First-principles data

## trigonal ordered Ga₀.₅Al₀.₅N(112̄0) (P3m1, no. 156), film thickness 7.9 Å
PBE+D3(BJ) results
ionization energy: 5.7 eV

## trigonal C₂HfSi(112̄0) (P3m1, no. 156), film thickness 6.7 Å
WC results
ionization energy: 3.8 eV

## orthorhombic ordered Sn₀.₅Si₀.₅O₂(010) (Cmmm, no. 65), film thickness 9.8 Å
r2SCAN results
ionization energy: 7.3 eV

## trigonal MoSeTe (P3m1, no. 156), 2D sheet, 2-layer slab
LDA results
ionization energy: 4.4 eV

## InAlN2 (P3m1), (11-20) surface, 6.6 Å film
PBEsol results
ionization energy: 5.5 eV

## orthorhombic scandium indium nitride Sc₂InN₃(010) (Immm, no. 71), film thickness 9.2 Å
HSE06 results
ionization energy: 4.5 eV

## tetragonal Al₂As₂InP(100) (I4̄m2, no. 119), film thickness 4.1 Å
HSE06@PBE results
ionization energy: 5.7 eV

## trigonal BeCdSeTe(112̄0) (P3m1, no. 156), film thickness 10.4 Å
PBE0@PBE results
ionization energy: 6.4 eV

## orthorhombic lithium gold sulfide Li₃AuS₂(010) (Ibam, no. 72), film thickness 16.9 Å
PBE results
ionization energy: 4.1 eV

## M'-YTaO4 (P2/c), (010) surface, 10.8 Å film
PBEsol results
ionization energy: 7.6 eV

## chromium tribromide, 2D sheet
WC results
ionization energy: 6.1 eV

## silica, film with its surfaces parallel to the (0001) planes, ca. 13 Å thick, outermost oxygen exchanged for sulfur
PBEsol results
ionization energy: 7.1 eV